Simulation summary

We ran rev-vdW-DF2 on MoOCl4(a) → MoOCl3(a) + Cl(a) on the Mo(321) surface with a preadsorbed boron density of 16.2 atoms/nm² (supercell area of 1.11 nm²) (remark: the search may have missed a lower arrangement of the layer) and found that its dTS(Mo-Cl), breaking bond is 3.08 Å, its TS imaginary mode frequency with a frozen slab (absolute value) is 25 1/cm, its q_ads(TS), net Bader charge is -1.60 e and its ZPE correction to the forward barrier is 0.00 eV.